Compound, System, Functional, Remark, "O 1s binding energy (referenced to the Fermi level, calibrated to one measured line) [eV]"
"Ru(0001), with a quarter layer of O in hcp hollows (2×2)", "O atom (in CO; bonded to C) of reacted W(CO)6 (split into C5O5W (on Ru) and CO (on Ru)), coverage 0.99 per nm²", r2SCAN ΔSCF on r2SCAN+rVV10 geometries, "its lab check passed, but had no case like this; other products may be lower", 531.66